Calculated properties

| compound | space group | case | experiment | method | remark | result |
|---|---|---|---|---|---|---|
| orthorhombic ZnGeO3 | Amm2, No. 38 | - | - | LDA | - | orientationally averaged electronic relative permittivity εr,∞ 3.380; orientationally averaged refractive index in the long-wavelength limit 1.838 |
| Cs2ThBr2Cl3I | Fmm2 | - | - | r2SCAN+D3(BJ) | - | orientationally averaged electronic relative permittivity εr,∞ 2.944; orientationally averaged refractive index in the long-wavelength limit 1.716 |
| orthorhombic Li3ClBr2 | Imm2, No. 44 | - | - | r2SCAN | - | orientationally averaged electronic relative permittivity εr,∞ 2.580; orientationally averaged refractive index in the long-wavelength limit 1.606 |
| triclinic BiLa3Sc4O12 | P1, No. 1 | - | - | r2SCAN+D3(BJ)-ATM | - | orientationally averaged electronic relative permittivity εr,∞ 4.857; orientationally averaged refractive index in the long-wavelength limit 2.204 |
| triclinic Al4ScSb3P2 | P1, No. 1 | - | - | PBEsol | doubtful | orientationally averaged electronic relative permittivity εr,∞ 11.64; orientationally averaged refractive index in the long-wavelength limit 3.411 |
| monoclinic Zn2Cd2Se3Te | Pm, No. 6 | - | - | HLE16 | - | orientationally averaged electronic relative permittivity εr,∞ 5.384; orientationally averaged refractive index in the long-wavelength limit 2.320 |
| monoclinic VAlO4 | P2/c, No. 13 | - | - | r2SCAN+D3(BJ)-ATM | - | orientationally averaged electronic relative permittivity εr,∞ 6.269; orientationally averaged refractive index in the long-wavelength limit 2.504 |
| monoclinic InAgSe2O8 | C2/m, No. 12 | - | - | PBEsol | doubtful | orientationally averaged electronic relative permittivity εr,∞ 4.012; orientationally averaged refractive index in the long-wavelength limit 2.003 |
| trigonal PbCsO6I | P312, No. 149 | under 20 GPa pressure | - | PBEsol | doubtful | orientationally averaged electronic relative permittivity εr,∞ 4.535; orientationally averaged refractive index in the long-wavelength limit 2.130 |
| Mg3ZnSe4 | Amm2 | - | - | r2SCAN | - | orientationally averaged electronic relative permittivity εr,∞ 4.506; orientationally averaged refractive index in the long-wavelength limit 2.123 |
| rhombohedral ThNF | R-3m, No. 166 | - | - | PBEsol | - | orientationally averaged electronic relative permittivity εr,∞ 5.359; orientationally averaged refractive index in the long-wavelength limit 2.315; Δn (ne − no) -0.292 |
| tetragonal AlInNa2Se4 | I-4, No. 82 | - | - | PBEsol | - | orientationally averaged electronic relative permittivity εr,∞ 5.204; orientationally averaged refractive index in the long-wavelength limit 2.281; Δn (ne − no) 0.017 |
| rhombohedral AlLuIn2S6 | R3, No. 146 | - | - | PBEsol | - | orientationally averaged electronic relative permittivity εr,∞ 8.235; orientationally averaged refractive index in the long-wavelength limit 2.870; Δn (ne − no) -0.044 |
| rhombohedral RhNaTe2 | R-3m, No. 166 | - | - | PBEsol | doubtful | orientationally averaged electronic relative permittivity εr,∞ 20.77; orientationally averaged refractive index in the long-wavelength limit 4.558 |
| tetragonal Ga2SrS4 | I422, No. 97 | - | - | EV93 | - | orientationally averaged electronic relative permittivity εr,∞ 4.711; orientationally averaged refractive index in the long-wavelength limit 2.171; Δn (ne − no) 0.236 |
| tetragonal B2PAs | I-42d, No. 122 | [110] axis strained uniaxially by -1.5% | - | EV93 | - | orientationally averaged electronic relative permittivity εr,∞ 9.386; orientationally averaged refractive index in the long-wavelength limit 3.064 |
| orthorhombic Ag3PS4 | Pmn21, No. 31 | (100) biaxial strain, ε = -0.5% | - | PBEsol | doubtful | orientationally averaged electronic relative permittivity εr,∞ 7.882; orientationally averaged refractive index in the long-wavelength limit 2.808 |
| 15R-ZnS | R3m, No. 160 | - | ZnS (cubic, F-43m): refractive index 2.4 (at 632 nm, 298 K); ZnS (wurtzite, P63mc): size of the birefringence 0.02; ZnS (zincblende, F-43m): electronic permittivity 5 | EV93 | - | orientationally averaged electronic relative permittivity εr,∞ 5.272; orientationally averaged refractive index in the long-wavelength limit 2.296; Δn (ne − no) 0.018 |
| SiO2 | Ibam | -3.6% uniaxial strain along [100], other dimensions held | unstrained SiO2 (phase not stated): electronic permittivity 2.3 (square of refractive index); unstrained SiO2 (quartz, P3121): refractive index 1.544 (at 589 nm, birefringent) | r2SCAN+D4 | - | orientationally averaged electronic relative permittivity εr,∞ 2.396; orientationally averaged refractive index in the long-wavelength limit 1.548 |
| orthorhombic Mg2GeO4 | Cmc21, No. 36 | - | Mg2GeO4 (spinel, Fd-3m): refractive index 1.768 (at 589 nm) | r2SCAN+D3(BJ) | - | orientationally averaged electronic relative permittivity εr,∞ 3.391; orientationally averaged refractive index in the long-wavelength limit 1.842 |
| cubic Ag4HF3 | Pm-3m, No. 221 | - | - | r2SCAN | doubtful | orientationally averaged electronic relative permittivity εr,∞ 6.156; orientationally averaged refractive index in the long-wavelength limit 2.481 |
| Ca3AlO4F | I4/mcm | - | - | AK13 | - | orientationally averaged electronic relative permittivity εr,∞ 3.134; orientationally averaged refractive index in the long-wavelength limit 1.770; Δn (ne − no) -0.005 |
| monoclinic Sr2Ag3NaS4 | Cm, No. 8 | - | - | PBEsol | doubtful | orientationally averaged electronic relative permittivity εr,∞ 6.619; orientationally averaged refractive index in the long-wavelength limit 2.573 |
| monoclinic GaIn2ScN4 | C2/m, No. 12 | (010) biaxial strain, ε = +3% | - | PBEsol | doubtful | orientationally averaged electronic relative permittivity εr,∞ 10.55; orientationally averaged refractive index in the long-wavelength limit 3.247 |
| triclinic Ru3As7P5 | P1, No. 1 | [010] axis strained uniaxially by +2% | - | r2SCAN | doubtful | orientationally averaged electronic relative permittivity εr,∞ 17.73; orientationally averaged refractive index in the long-wavelength limit 4.211 |
| triclinic Ga2ZnSeSTe2 | P1, No. 1 | (100) biaxial strain, ε = -3% | - | PBEsol | doubtful | orientationally averaged electronic relative permittivity εr,∞ 9.458; orientationally averaged refractive index in the long-wavelength limit 3.075 |
| GaB3N4 | P-43m | - | - | PBEsol+D4 | - | orientationally averaged electronic relative permittivity εr,∞ 5.007; orientationally averaged refractive index in the long-wavelength limit 2.238; Δn (ne − no) 0.000 |
| CdPb2S3 | Immm | +1.6% biaxial strain in the (001) plane | - | PBEsol | doubtful | orientationally averaged electronic relative permittivity εr,∞ 14.28; orientationally averaged refractive index in the long-wavelength limit 3.779 |
| rhombohedral AlZnSbTe | R3m, No. 160 | [1-100] axis strained uniaxially by -2% | - | PBEsol | doubtful | orientationally averaged electronic relative permittivity εr,∞ 10.48; orientationally averaged refractive index in the long-wavelength limit 3.238 |
| monoclinic NaHSe | C2, No. 5 | - | - | EV93 | - | orientationally averaged electronic relative permittivity εr,∞ 2.684; orientationally averaged refractive index in the long-wavelength limit 1.638 |
| cubic Cs4IF3 | Pm-3m, No. 221 | - | - | LDA | - | orientationally averaged electronic relative permittivity εr,∞ 2.549; orientationally averaged refractive index in the long-wavelength limit 1.597; Δn (ne − no) 0.000 |
| Ag2SiSe3 | Cmc21 | - | - | PBEsol | doubtful | orientationally averaged electronic relative permittivity εr,∞ 9.633; orientationally averaged refractive index in the long-wavelength limit 3.104 |